{"formula": "clean In₀.₅Ga₀.₅As(110) surface", "case": "surface Ga atom (bonded to 3 As, and to S of the adsorbate; 0.6 Å below the adsorbate-free surface's top heavy atom) beside intact adsorbed EtSH, adsorbate coverage of 0.69 per nm²", "xc": "PBEsol ΔSCF on r²SCAN+rVV10 geometries", "remark": "its lab check passed, but had no case like this; the alloy is an ordered stand-in; its calibration, in a metal, may not carry over", "binding energy E_b of the gallium 2p3/2 level with respect to the vacuum level of the surface without adsorbates (calibrated to one measured line) [eV]": 1121.69}
{"formula": "NbAs", "sg": "I4₁md", "case": "freestanding (100) thin film (t = 0.69 nm), 4 atomic planes, ordered array of 2.4 Cl adatoms per nm² on the upper surface, at 300 K, current flow in the [010] direction", "xc": "RPBE on rescaled r²SCAN geometries", "remark": "not checked against measurements; a slightly lower magnetic state may exist; for the clean film: a slightly lower magnetic state may exist", "fraction of the adsorbate-free film's ballistic conductance along the same lattice direction": 0.706}
{"formula": "amorphous In-Zn-O with In:Zn = 5:1", "case": "O atom (bonded to 3 In; 2.86 Å from the defect) at two interstitial H from a split H2 (charge 0; as one H on metal and a hydroxyl; the metals nearest to either H are In at 1.8 Å, Zn at 2.3 Å, Zn at 2.4 Å, In at 2.8 Å and In at 2.8 Å)", "xc": "r²SCAN", "remark": "not checked against measurements; a learned potential made the glass; with the core hole its sign may differ", "initial-state O 1s core-level binding energy shift relative to the O average in the defect-free film [eV]": -0.54, "initial-state ΔBE(O 1s) vs. the same atom without the defect [eV]": -0.24}
{"formula": "TiC(001)/P4mm-PbZr₀.₅Ti₀.₅O₃(001)/TiC(001) capacitor under short-circuit boundary conditions", "case": "17 cation planes thick, ending in (Zr,Ti)O2, ordered alloy, rock-salt TiC strained to fit the film, abrupt single-domain model, planes counted from the interface that the polarization points away from", "xc": "r²SCAN+rVV10", "remark": "not checked against measurements; the electrode is strained by up to 7.7%", "average cation Bader charge in cation layer 13 [e]": 2.46, "average cation Bader charge in cation layer 14 [e]": 1.40, "average cation Bader charge in cation layer 15 [e]": 2.47, "average cation Bader charge in cation layer 16 [e]": 1.38, "average cation Bader charge in cation layer 17 [e]": 2.32}
{"formula": "gaseous Si(OH)", "case": "name: hydroxosilicon", "xc": "binary-encounter-Bethe (BEB) theory on G0W0 levels//ωB97X-D3(BJ)", "remark": "not checked against measurements", "total electron-impact ionization cross section Q_ion(8 eV) [Å²]": 0.205, "total electron-impact ionization cross section Q_ion(10 eV) [Å²]": 0.649, "total electron-impact ionization cross section Q_ion(12 eV) [Å²]": 1.06, "total electron-impact ionization cross section Q_ion(15 eV) [Å²]": 1.85, "total electron-impact ionization cross section Q_ion(20 eV) [Å²]": 3.11, "total electron-impact ionization cross section Q_ion(30 eV) [Å²]": 4.67}
{"formula": "CaF2", "sg": "Fm-3m", "case": "interstitial Br, in the lowest form on its migration path", "xc": "GGA-PBEsol", "remark": "not checked against measurements", "charge-state +1 relaxation volume, Fermi level pinned to the valence band edge [Å³]": 33.6, "relaxation volume in charge state +1 with the Fermi level at the conduction band minimum [Å³]": 44.4}
{"formula": "product complex of the gas-phase ligand exchange Ru(acac)2(CO)2 + SiH(CH3)3 → RuH(acac)(CO)2 + Si(CH3)3(OC(CH3)(CHC(CH3)(O)))", "case": "singlet; acac: acetylacetonate", "xc": "ωB97X-D3(BJ)", "S − S(separated reactants) at 298 K and 1 bar [J/(mol K)]": -176.7, "Hirshfeld group charge Q of the atoms originating from the first reactant [e]": -0.09}
{"formula": "c-CCHCHCHCH on Ti₅Si₃(0001) with mixed Si/Ti termination", "xc": "rev-vdW-DF2", "remark": "this method missed its lab check; the program warned about an electronic state", "ΔE_form (ref. CH₄(g) and H₂(g)) [eV]": 4.15}
{"formula": "reconstructed clean C54-TiSi₂(001) after adsorption of 7.7 I per nm²", "case": "lateral cell area of 1.57 nm²", "xc": "r²SCAN+rVV10", "remark": "a rebuilt layer, which a real surface needn't reach", "avg. Bader partial charge prior to modification, surface Ti binding 1 added I [e]": 1.23, "final-state mean Bader charge of surface titanium bonded to 1 added I [e]": 1.33, "initial average length of the back bonds to silicon and titanium left intact by the modification, for surface titanium that binds 1 of the introduced iodine atoms [Å]": 2.632, "mean interatomic distance along the retained back-bonds between surface Ti bound to 1 newly introduced I and its Si and Ti neighbours, following modification [Å]": 2.720}
{"formula": "(11-21)[1-100] symmetric tilt grain boundary in hcp Ti", "case": "tensile test normal to the boundary, 0 K, zero in-plane strain, 36-site bicrystal, min. width 5.1 Å, GB separation 13 Å, 450 eV cutoff, strain defined on the clean bicrystal length", "xc": "r²SCAN", "remark": "a lower structure of the boundary may exist; the cell's two boundaries interact", "length of the Ti–Ti bond that lengthens most under the load, at the highest stress [Å]": 3.91, "largest inscribed-sphere radius at maximum stress, to the nearest nucleus [Å]": 2.1, "maximum relative lateral slip of neighbor atoms at the stress maximum [Å]": 0.7}
{"formula": "diffusion of the Si vacancy along the coincidence interface of tetragonal MoSi2(110) with Ti-terminated TiN(111)", "case": "matched at 4:9 surface cells, rotated by 0.1°, TiN strained by 0.9% and 0.6%", "xc": "RPBE", "remark": "the same calculation in r2SCAN missed its lab check; an idealized interface", "migration barrier in the easiest direction minus the bulk's, plus the segregation energy [eV]": 0.14}
{"formula": "aqueous cleavage of the Si-O bond of Si(CH3)2(OH)-OH (a cluster model of a low-k organosilicate) by OH⁻", "case": "associative attack at 1 molar etchant, with 3 more water molecules included explicitly", "xc": "DLPNO-CCSD(T)/CBS//B3LYP-D4 plus ωB97M-V/SMD solvation", "remark": "this method missed its lab check", "activation free energy at 25 °C (largest rise from the reactants or any earlier minimum) [kJ/mol]": 65.0, "log10 of the Eyring rate constant per bond (s⁻¹) at 25 °C and 1 M etchant": 1.4}